First-principles data

Task: estimate the DFT-PBE result for Cr<sub>4</sub>AlGeC<sub>2</sub> in P-6m2.
Answer: average DOS within approximately ±0.2 eV of the Fermi level 0.900 states/eV per atom